Simulation summary

Compound, Case, Method, Remark, "Vacancy-mechanism activation energy referenced to Ni self-diffusion, ΔE_m − E_b with E_b positive for attraction [eV]"
amorphous Ni50Zr50 with one Ni atom replaced by La, mean over sites, PBEsol on r²SCAN geometries, the same calculation in r2SCAN missed its lab check; a learned potential made the glass; only 1 site gave a value; sites were chosen for an easy hop of the host's atom, -0.52
amorphous Ni60Nb40 with one Ni atom replaced by Bi, mean over sites, PBEsol on r²SCAN geometries, the same calculation in r2SCAN missed its lab check; a learned potential made the glass; only 1 site gave a value; sites were chosen for an easy hop of the host's atom, -0.58
amorphous Ni50Ta50 with one Ni atom replaced by Pt, mean over sites, RPBE on r²SCAN geometries, the same calculation in r2SCAN missed its lab check; a learned potential made the glass; only 2 sites gave a value; sites were chosen for an easy hop of the host's atom, -0.02